Simulation summary

| crystal | space group | method | result |
|---|---|---|---|
| NbV2O6(PO4) | P4/n | DD-r²SCANH with spin-orbit coupling | calculated band gap 3.28 eV |
| K2O2 | P63/mmc | HSE06 | calculated least direct gap 4.40 eV |